Simulation summary

Calculations on Hf3LiSe6 (space group P-3m1) with rev-vdW-DF2 yield a degree of elongation of the equilibrium particle shape of 1, an equilibrium crystal shape (ECS) flatness of 3.66, an area fraction of the dominant facet family in the Wulff shape of 62 %, a Wulff-averaged surface energy of 0.37 J m-2, a formation energy of a 5 nm nanoparticle of -1.253 eV/atom and a particle sphericity from the Wulff construction of 0.70.
With r2SCAN, we obtain for Zr5HfC4 (space group C2/m) a degree of elongation of the equilibrium particle shape of 1.09, an equilibrium crystal shape (ECS) flatness of 1.12, an area fraction of the dominant facet family in the Wulff shape of 51 %, a Wulff-averaged surface energy of 1.68 J m-2, a formation energy of a 5 nm nanoparticle of -0.597 eV/atom and a particle sphericity from the Wulff construction of 0.84.
Calculations on Na2Zn2C12O12·2H2O (space group P21/c) with r2SCAN yield a degree of elongation of the equilibrium particle shape of 1.59, an equilibrium crystal shape (ECS) flatness of 1.707, an area fraction of the dominant facet family in the Wulff shape of 40 %, a Wulff-averaged surface energy of 0.31 J m-2, a formation energy of a 5 nm nanoparticle of -1.005 eV/atom and a particle sphericity from the Wulff construction of 0.81.
With r2SCAN, we obtain for Al3TcY2 (space group P63/mmc) a degree of elongation of the equilibrium particle shape of 1.29, an equilibrium crystal shape (ECS) flatness of 1, an area fraction of the dominant facet family in the Wulff shape of 32 %, a Wulff-averaged surface energy of 1.54 J m-2, a formation energy of a 5 nm nanoparticle of -0.324 eV/atom and a particle sphericity from the Wulff construction of 0.96.
With r2SCAN, we obtain for Zn3Pt4Mn (space group I4/mmm) a degree of elongation of the equilibrium particle shape of 1, an equilibrium crystal shape (ECS) flatness of 1.09, a Wulff-averaged surface energy of 1.61 J m-2 and a formation energy of a 5 nm nanoparticle of -0.475 eV/atom.
Calculations on La3ZnO (space group Imma) with r2SCAN+rVV10 yield a degree of elongation of the equilibrium particle shape of 1.04, an equilibrium crystal shape (ECS) flatness of 1.01, an area fraction of the dominant facet family in the Wulff shape of 18 %, a Wulff-averaged surface energy of 1.094 J m-2, a formation energy of a 5 nm nanoparticle of -1.168 eV/atom and a particle sphericity from the Wulff construction of 0.97.
With r2SCAN+rVV10, we obtain for La4P3S (space group Cmmm) a degree of elongation of the equilibrium particle shape of 1.01, an equilibrium crystal shape (ECS) flatness of 1.001, a Wulff-averaged surface energy of 0.83 J m-2, a formation energy of a 5 nm nanoparticle of -1.823 eV/atom and a particle sphericity from the Wulff construction of 0.81.
With r2SCAN+rVV10, we obtain for WIn6O12 (space group R-3) a degree of elongation of the equilibrium particle shape of 1, an equilibrium crystal shape (ECS) flatness of 1.22, an area fraction of the dominant facet family in the Wulff shape of 45 %, a Wulff-averaged surface energy of 1.197 J m-2, a formation energy of a 5 nm nanoparticle of -1.879 eV/atom and a particle sphericity from the Wulff construction of 0.90.
With r2SCAN, we obtain for CrB4 (space group Pnnm) a degree of elongation of the equilibrium particle shape of 1.19, an equilibrium crystal shape (ECS) flatness of 1.223, an area fraction of the dominant facet family in the Wulff shape of 48 %, a Wulff-averaged surface energy of 2.96 J m-2, a formation energy of a 5 nm nanoparticle of -0.093 eV/atom and a particle sphericity from the Wulff construction of 0.90.
With r2SCAN, we obtain for Co4Fe3Si (space group I4/mmm) a degree of elongation of the equilibrium particle shape of 1, an equilibrium crystal shape (ECS) flatness of 1.01, a Wulff-averaged surface energy of 2.586 J m-2, a formation energy of a 5 nm nanoparticle of -0.075 eV/atom and a particle sphericity from the Wulff construction of 0.95.
Calculations on IrY2O6 (space group P21/c) with r2SCAN yield a degree of elongation of the equilibrium particle shape of 1.04, an equilibrium crystal shape (ECS) flatness of 1.12, an area fraction of the dominant facet family in the Wulff shape of 44 %, a Wulff-averaged surface energy of 0.831 J m-2 and a formation energy of a 5 nm nanoparticle of -2.375 eV/atom.
With r2SCAN+rVV10, we obtain for chalcopyrite SnZnP2 (space group I-42d) a degree of elongation of the equilibrium particle shape of 1.08, an equilibrium crystal shape (ECS) flatness of 1, an area fraction of the dominant facet family in the Wulff shape of 34 %, a Wulff-averaged surface energy of 1.00 J m-2, a formation energy of a 5 nm nanoparticle of -0.093 eV/atom and a particle sphericity from the Wulff construction of 0.97.
Calculations on Au4Ag (space group I4/m) with r2SCAN+rVV10 yield a degree of elongation of the equilibrium particle shape of 1, an equilibrium crystal shape (ECS) flatness of 1.01, a Wulff-averaged surface energy of 1.284 J m-2, a formation energy of a 5 nm nanoparticle of 0.131 eV/atom and a particle sphericity from the Wulff construction of 0.94.
With r2SCAN, we obtain for La2O (space group P4/mmm) a degree of elongation of the equilibrium particle shape of 1.11, an equilibrium crystal shape (ECS) flatness of 1, an area fraction of the dominant facet family in the Wulff shape of 32 %, a Wulff-averaged surface energy of 0.778 J m-2, a formation energy of a 5 nm nanoparticle of -1.863 eV/atom and a particle sphericity from the Wulff construction of 0.94.
With r2SCAN, we obtain for SnGaMn6C2 (space group P4/mmm) a degree of elongation of the equilibrium particle shape of 1, an equilibrium crystal shape (ECS) flatness of 1.011, a Wulff-averaged surface energy of 1.44 J m-2, a formation energy of a 5 nm nanoparticle of 0.029 eV/atom and a particle sphericity from the Wulff construction of 0.90.
Calculations on scheelite-type WCaO4 with r2SCAN+U yield a degree of elongation of the equilibrium particle shape of 1, an equilibrium crystal shape (ECS) flatness of 1.171, an area fraction of the dominant facet family in the Wulff shape of 36 %, a Wulff-averaged surface energy of 0.67 J m-2, a formation energy of a 5 nm nanoparticle of -2.745 eV/atom and a particle sphericity from the Wulff construction of 0.94.
Calculations on Ni2SrGe2 (space group I4/mmm) with r2SCAN yield a degree of elongation of the equilibrium particle shape of 1, an equilibrium crystal shape (ECS) flatness of 1.28, an area fraction of the dominant facet family in the Wulff shape of 55 %, a Wulff-averaged surface energy of 0.98 J m-2, a formation energy of a 5 nm nanoparticle of -0.380 eV/atom and a particle sphericity from the Wulff construction of 0.93.
Calculations on Ni5Fe4 (space group I4/mmm) with r2SCAN yield a degree of elongation of the equilibrium particle shape of 1, an equilibrium crystal shape (ECS) flatness of 1, an area fraction of the dominant facet family in the Wulff shape of 51 %, a Wulff-averaged surface energy of 2.33 J m-2, a formation energy of a 5 nm nanoparticle of 0.125 eV/atom and a particle sphericity from the Wulff construction of 0.95.
Calculations on InAuHo (space group P-62m) with r2SCAN yield a degree of elongation of the equilibrium particle shape of 1, an equilibrium crystal shape (ECS) flatness of 1.146, a Wulff-averaged surface energy of 1.17 J m-2, a formation energy of a 5 nm nanoparticle of -0.659 eV/atom and a particle sphericity from the Wulff construction of 0.95.
Calculations on CuCaSrGe3 (space group Fmmm) with r2SCAN+rVV10 yield a degree of elongation of the equilibrium particle shape of 1.01, an equilibrium crystal shape (ECS) flatness of 1.01, a Wulff-averaged surface energy of 1.033 J m-2, a formation energy of a 5 nm nanoparticle of -0.431 eV/atom and a particle sphericity from the Wulff construction of 0.94.
Calculations on AgLaO3 (space group R-3c) with r2SCAN+rVV10 yield a degree of elongation of the equilibrium particle shape of 1, an equilibrium crystal shape (ECS) flatness of 1.159, an area fraction of the dominant facet family in the Wulff shape of 53 %, a Wulff-averaged surface energy of 0.97 J m-2, a formation energy of a 5 nm nanoparticle of -1.827 eV/atom and a particle sphericity from the Wulff construction of 0.91.
Calculations on Hf3Nb3N (space group Fd-3m) with r2SCAN yield a degree of elongation of the equilibrium particle shape of 1, an equilibrium crystal shape (ECS) flatness of 1, an area fraction of the dominant facet family in the Wulff shape of 42 %, a Wulff-averaged surface energy of 1.999 J m-2, a formation energy of a 5 nm nanoparticle of -0.252 eV/atom and a particle sphericity from the Wulff construction of 0.96.
Calculations on Ga2Hg5Se8 (space group I-4m2) with r2SCAN+rVV10 yield a degree of elongation of the equilibrium particle shape of 1, an equilibrium crystal shape (ECS) flatness of 1.13, an area fraction of the dominant facet family in the Wulff shape of 47 %, a Wulff-averaged surface energy of 0.36 J m-2, a formation energy of a 5 nm nanoparticle of -0.314 eV/atom and a particle sphericity from the Wulff construction of 0.93.
Calculations on CuPt5 (space group Cmmm) with r2SCAN yield a degree of elongation of the equilibrium particle shape of 1.03, an equilibrium crystal shape (ECS) flatness of 1.01, a Wulff-averaged surface energy of 1.82 J m-2, a formation energy of a 5 nm nanoparticle of 0.120 eV/atom and a particle sphericity from the Wulff construction of 0.93.